Simulation summary

Q: What does PBEsol+D3(BJ) give for Si(Ge)[0] in Zn2GeSiN4 in Pc (32 atoms per supercell)?
A: The calculated widest gap near the Fermi level is 2.578 eV and the calculated gap between filled and empty levels is 2.578 eV.